rev-vdW-DF2 run on TiZrS2Se2 (space group C2/m) finished: formation energy from the elements = -1.4 eV per atom
r2SCAN+D3(BJ) run on Al2Ga2P3As (space group P3m1) (remark: doubtful: it includes the strain energy of another functional's geometry) finished: formation energy from the elements = -0.6 eV per atom